Relaxed structures from a DFT study of a regular Si-Si bond near the interface of SiO2 on relaxed Si0.5Ge0.5(001)

They can include metastable forms and reference structures, such as a clean host or a free molecule. Learned potentials proposed many of the starting structures, and made any amorphous part.

A reaction's end (FGe47H5O72Si89), relaxed in HSE06:
214
Lattice="11.1006 0 0 0 11.1006 0 0.0499 0.6202 30.3851" pbc="T T T"
H 2.528 8.534 0.139
O 10.453 5.557 0.163
O 10.942 0.363 0.369
O 5.375 9.197 0.444
Ge 6.647 1.196 0.549
O 3.555 10.974 0.482
Ge 1.633 7.381 0.554
Si 4.697 4.825 0.704
Si 0.958 1.478 0.794
Si 6.626 6.301 0.779
Si 9.91 10.285 0.844
Si 9.537 4.463 0.932
Si 2.7 0.338 1.837
Si 5.886 8.317 1.777
Ge 5.602 2.959 1.929
Si 2.853 5.784 1.886
Ge 0.045 8.572 1.991
Si 8.228 0.193 2.073
Ge 10.997 3.051 2.12
Si 8.202 5.649 2.352
Ge 4.112 1.611 3.307
Si 1.468 4.413 3.318
Ge 4.235 7.205 3.254
Si 6.988 9.778 3.339
Si 1.515 9.912 3.315
Ge 9.7 7.186 3.406
Ge 9.605 1.598 3.475
Si 6.927 4.172 3.564
Ge 0.036 0.144 4.714
Ge 5.52 0.103 4.662
Si 2.782 3.018 4.725
Ge 0.033 5.73 4.737
Si 2.852 8.557 4.711
Ge 5.511 5.692 4.75
Si 8.354 8.543 4.809
Si 8.323 2.936 4.94
Ge 1.429 1.585 6.109
Ge 1.463 7.142 6.106
Ge 6.979 7.091 6.133
Si 4.152 9.899 6.133
Ge 6.931 1.472 6.169
Si 4.112 4.352 6.155
Si 9.731 4.364 6.171
Si 9.728 9.905 6.152
Si 2.787 0.159 7.503
Ge 0.035 2.985 7.53
Ge 5.546 2.967 7.516
Si 2.765 5.71 7.526
Si 8.344 5.701 7.533
Ge 0.04 8.538 7.525
Ge 5.572 8.538 7.508
Si 8.346 11.221 7.542
Ge 4.134 1.562 8.916
Ge 9.709 1.558 8.903
Si 1.428 4.346 8.92
Si 6.987 4.323 8.902
Ge 4.147 7.119 8.89
Ge 9.7 7.119 8.911
Si 1.447 9.901 8.916
Si 6.983 9.879 8.914
Si 2.792 2.991 10.292
Si 8.358 2.969 10.282
Ge 5.559 5.695 10.271
Ge 11.099 5.68 10.297
Si 2.802 8.523 10.292
Si 8.322 8.525 10.287
Ge 0.033 11.257 10.309
Ge 5.582 11.257 10.297
Si 9.684 9.881 11.644
Ge 1.452 1.598 11.707
Ge 7.007 1.585 11.695
Si 4.149 4.345 11.669
Si 9.696 4.312 11.689
Ge 1.438 7.08 11.669
Ge 6.962 7.11 11.678
Si 4.172 9.883 11.666
Si 8.315 5.673 13.033
Ge 11.07 8.486 12.992
Si 2.849 11.264 13.036
Ge 0.031 3.009 13.118
Ge 5.601 3.052 13.058
Si 2.774 5.649 13.081
Ge 5.537 8.511 13.088
Si 8.371 11.243 13.057
Si 1.394 9.885 14.269
Ge 4.261 1.581 14.426
Ge 9.71 7.008 14.409
Si 7.031 9.848 14.413
Ge 9.703 1.578 14.472
Si 6.941 4.447 14.509
Ge 4.071 7.091 14.471
Si 1.456 4.325 14.566
Si 2.616 8.522 15.728
Si 8.321 3.035 15.801
Si 8.388 8.467 15.763
Ge 0.085 11.22 15.763
Ge 5.719 11.244 15.811
Si 2.826 2.867 15.888
Ge 0.05 5.745 15.96
Ge 5.518 5.835 15.955
Si 10.19 9.417 16.948
Ge 3.748 10.258 16.855
Si 2.012 0.851 16.963
Si 0.824 7.76 17.091
Si 7.137 1.566 17.158
Si 4.222 4.255 17.235
Ge 9.822 4.155 17.319
Si 6.96 7.314 17.253
H 10.811 3.08 17.794
O 8.361 0.942 18.089
O 7.648 6.202 18.208
O 3.271 5.064 18.346
O 6.38 8.462 18.285
H 3.933 9.874 18.317
Si 5.486 2.627 18.403
O 9.795 9.862 18.488
O 1.822 0.747 18.622
O 1.035 7.649 18.739
O 4.315 1.545 18.793
Si 8.794 5.449 19.056
Si 8.908 11.007 19.202
Si 2.886 1.544 19.547
O 0.868 5.177 19.495
O 2.229 2.998 19.616
Si 2.353 4.577 19.59
O 9.825 6.582 19.606
O 6.147 3.089 19.807
Si 0.323 6.668 19.811
Si 6.547 9.09 19.768
O 7.584 10.32 19.835
O 9.835 0.659 20.315
O 8.087 4.749 20.341
O 5.101 9.609 20.306
Si 6.652 4.196 20.849
O 7.061 7.959 20.822
O 5.534 5.361 20.884
O 3.164 1.02 21.033
O 2.952 5.01 21.013
O 3.887 7.415 21.081
O 0.669 7.098 21.322
Si 4.171 5.896 21.545
Si 4.319 8.9 21.543
Si 10.419 11.401 21.791
O 3.023 9.726 22.01
O 9.958 9.879 22.024
O 0.921 11.429 22.034
Si 2.517 11.255 22.221
O 6.799 3.467 22.269
Si 6.841 7.946 22.427
O 5.43 8.707 22.727
O 9.747 1.266 22.887
Si 0.521 6.848 22.906
O 6.853 6.433 22.974
O 4.18 5.769 23.153
O 8.012 8.678 23.207
O 10.984 5.411 23.26
Si 9.545 9.076 23.347
O 10.6 7.901 23.547
O 3.07 0.624 23.663
O 1.935 6.988 23.651
Si 6.493 3.06 23.797
O 5.117 2.246 23.945
Si 9.234 1.956 24.249
O 7.629 2.027 24.282
O 9.805 3.436 24.28
Si 3.215 6.303 24.34
Si 10.087 4.976 24.532
Si 7.134 5.924 24.489
Si 4.006 1.389 24.742
O 6.494 4.44 24.664
O 8.727 5.825 24.666
O 9.567 9.955 24.664
O 3.949 7.436 25.214
O 2.853 5.051 25.274
O 3.067 2.447 25.509
O 6.535 7.035 25.506
O 9.73 1.212 25.593
O 10.883 5.17 25.917
Si 10.108 10.779 25.896
O 4.67 11.501 25.857
O 0.613 10.613 26.034
Si 3.178 3.847 26.287
Si 5.181 7.558 26.254
O 5.218 9.096 26.774
O 4.609 3.992 27.018
Si 4.472 10.497 27.129
O 9.428 10.212 27.25
O 2.877 10.305 27.326
Si 1.4 10.908 27.421
O 2.118 3.86 27.478
Si 10.613 5.077 27.499
O 4.97 6.533 27.469
O 1.315 1.388 27.675
O 9.112 5.581 27.851
O 10.785 3.546 28.044
Si 5.177 5.064 28.084
O 0.576 6.069 28.224
Si 1.145 2.866 28.267
O 6.732 4.669 28.271
Si 10.127 9.697 28.612
O 0.584 10.175 28.61
O 5.003 11.098 28.566
O 10.183 8.105 28.786
Si 7.978 5.392 28.984
Si 0.159 7.066 29.433
O 4.446 4.994 29.528
F 4.364 7.999 29.464
H 7.417 2.313 29.688
O 7.425 6.776 29.667
O 1.547 2.826 29.824
O 9.306 10.33 29.844
H 4.754 8.729 29.926
O 8.595 4.446 30.164
Si 5.06 11.297 30.197

A reaction's end (FGe47H5O72Si89), relaxed in HSE06:
214
Lattice="11.1006 0 0 0 11.1006 0 0.0499 0.6202 30.3851" pbc="T T T"
O 10.512 5.499 0.103
H 2.705 8.357 0.074
O 10.949 0.386 0.351
O 5.439 9.206 0.422
Ge 6.619 1.221 0.505
Si 4.306 4.777 0.527
Ge 1.63 7.381 0.534
O 3.566 10.937 0.471
Si 0.989 1.47 0.799
Si 9.905 10.321 0.838
Si 9.601 4.452 0.935
Si 7.042 6.529 0.864
H 6.067 5.405 1.149
Si 2.742 0.345 1.824
Ge 5.581 3.057 1.821
Si 5.879 8.36 1.751
Si 2.677 5.729 1.937
Si 8.2 0.219 2.049
Ge 0.097 8.642 1.97
Ge 11.007 3.013 2.133
Si 8.452 5.706 2.44
Ge 4.219 7.171 3.178
Ge 4.153 1.665 3.266
Si 6.986 9.794 3.334
Si 1.555 9.951 3.317
Si 1.399 4.381 3.403
Ge 9.585 1.59 3.471
Si 6.956 4.249 3.474
Ge 9.855 7.263 3.488
Ge 5.54 0.141 4.648
Ge 0.043 0.16 4.711
Si 2.804 3.015 4.729
Ge 5.529 5.721 4.705
Si 2.88 8.553 4.679
Ge 0.069 5.749 4.838
Si 8.38 8.577 4.804
Si 8.307 2.977 4.893
Ge 1.442 1.592 6.109
Si 4.143 4.373 6.133
Ge 6.994 7.11 6.109
Ge 1.524 7.166 6.142
Si 4.168 9.915 6.104
Ge 6.947 1.507 6.154
Si 9.71 4.375 6.179
Si 9.745 9.927 6.159
Si 2.796 0.158 7.495
Si 8.363 0.153 7.534
Ge 0.041 3 7.521
Ge 5.559 2.986 7.509
Si 2.814 5.722 7.538
Si 8.336 5.717 7.535
Ge 0.059 8.553 7.527
Ge 5.591 8.561 7.488
Ge 4.144 1.572 8.901
Ge 9.725 1.575 8.906
Si 6.99 4.337 8.908
Si 1.444 4.36 8.908
Ge 4.182 7.14 8.894
Ge 9.71 7.129 8.903
Si 1.461 9.912 8.921
Si 6.998 9.9 8.9
Si 2.8 2.999 10.283
Si 8.368 2.983 10.281
Ge 5.575 5.709 10.281
Ge 11.111 5.69 10.288
Si 2.817 8.532 10.291
Si 8.333 8.54 10.277
Ge 0.045 11.268 10.31
Ge 5.591 11.269 10.287
Si 9.695 9.889 11.641
Ge 1.464 1.609 11.705
Ge 7.017 1.593 11.691
Si 9.708 4.324 11.686
Si 4.156 4.354 11.665
Ge 1.448 7.088 11.665
Ge 6.98 7.124 11.679
Si 4.185 9.895 11.662
Si 8.328 5.682 13.033
Ge 11.078 8.491 12.989
Si 2.858 11.271 13.032
Ge 0.038 3.018 13.115
Ge 5.608 3.059 13.053
Si 2.78 5.654 13.079
Ge 5.547 8.52 13.085
Si 8.378 11.248 13.054
Si 1.403 9.889 14.265
Ge 4.269 1.589 14.421
Ge 9.719 7.014 14.414
Si 7.04 9.851 14.414
Ge 9.71 1.583 14.467
Si 6.95 4.453 14.506
Ge 4.079 7.098 14.467
Si 1.461 4.332 14.565
Si 2.622 8.525 15.727
Si 8.326 3.036 15.8
Si 8.39 8.467 15.77
Ge 0.089 11.221 15.757
Ge 5.723 11.248 15.804
Si 2.829 2.87 15.882
Ge 0.057 5.748 15.963
Ge 5.522 5.837 15.953
Si 10.195 9.419 16.946
Ge 3.755 10.261 16.852
Si 2.016 0.852 16.956
Si 0.829 7.762 17.095
Si 7.135 1.567 17.154
Si 4.221 4.256 17.23
Ge 9.832 4.149 17.318
Si 6.965 7.303 17.264
H 10.824 3.075 17.785
O 8.349 0.934 18.09
O 7.65 6.176 18.205
O 3.272 5.064 18.344
O 6.391 8.434 18.316
H 3.947 9.88 18.314
Si 5.482 2.627 18.395
O 9.801 9.864 18.486
O 1.821 0.745 18.613
O 1.034 7.652 18.744
O 4.314 1.547 18.797
Si 8.8 5.434 19.058
Si 8.904 11.001 19.2
Si 2.88 1.543 19.543
O 0.873 5.181 19.502
O 2.223 2.997 19.61
Si 2.356 4.575 19.589
O 9.824 6.578 19.6
O 6.146 3.097 19.794
Si 0.32 6.669 19.813
Si 6.554 9.074 19.794
O 7.591 10.304 19.843
O 9.827 0.66 20.311
O 8.096 4.739 20.349
O 5.105 9.602 20.316
Si 6.66 4.183 20.851
O 5.552 5.355 20.916
O 7.058 7.96 20.874
O 3.145 1.013 21.029
O 2.966 4.995 21.011
O 3.896 7.403 21.075
O 0.651 7.099 21.327
Si 4.308 8.891 21.542
Si 4.176 5.887 21.553
Si 10.401 11.393 21.788
O 2.999 9.705 21.983
O 9.905 9.882 22.026
O 0.903 11.396 22.023
Si 2.499 11.233 22.206
O 6.805 3.428 22.259
Si 6.813 7.957 22.478
O 5.397 8.717 22.75
O 9.756 1.272 22.885
Si 0.485 6.851 22.91
O 6.805 6.453 23.047
O 4.16 5.776 23.162
O 10.925 5.422 23.259
O 7.978 8.694 23.268
Si 9.517 9.089 23.363
O 10.571 7.911 23.548
O 3.054 0.588 23.652
O 1.899 6.976 23.657
Si 6.487 3.01 23.782
O 5.101 2.208 23.922
Si 9.213 1.948 24.24
O 9.708 3.454 24.25
O 7.605 1.956 24.266
Si 3.17 6.273 24.342
Si 10.034 4.979 24.532
Si 7.091 5.891 24.541
Si 4.003 1.34 24.726
O 6.501 4.384 24.653
O 8.688 5.846 24.715
O 9.579 9.981 24.669
O 2.788 4.983 25.216
O 3.887 7.372 25.273
O 3.073 2.391 25.515
O 9.737 1.238 25.593
O 6.448 6.915 25.625
O 4.671 11.44 25.827
O 10.854 5.124 25.907
Si 10.114 10.805 25.904
O 0.618 10.642 26.046
Si 3.184 3.815 26.244
Si 5.098 7.497 26.336
O 5.178 9.044 26.816
O 4.653 4.031 26.891
Si 4.466 10.473 27.129
O 9.434 10.231 27.256
O 2.872 10.288 27.333
Si 1.405 10.909 27.437
O 2.172 3.839 27.478
Si 10.608 5.062 27.493
O 4.816 6.547 27.612
O 1.339 1.384 27.716
O 9.098 5.528 27.862
O 10.825 3.549 28.061
Si 5.094 5.024 28.089
O 0.575 6.092 28.159
Si 1.185 2.872 28.285
O 6.664 4.784 28.374
O 5.007 11.106 28.538
Si 10.127 9.698 28.614
O 0.587 10.165 28.618
O 10.178 8.103 28.777
Si 7.98 5.44 29.023
O 4.268 4.661 29.443
Si 0.175 7.065 29.393
H 7.436 2.305 29.656
O 7.573 6.887 29.682
O 1.577 2.852 29.845
O 9.311 10.327 29.85
O 8.559 4.493 30.225
Si 5.071 11.26 30.174
F 4.581 6.914 30.29
